Task: estimate the r²SCAN+rVV10 result for triclinic ordered HfS$_{0.5}$Se$_{1.5}$ (P$\bar{1}$).
Answer: hole mass (harmonic mean over directions) 0.300 m_e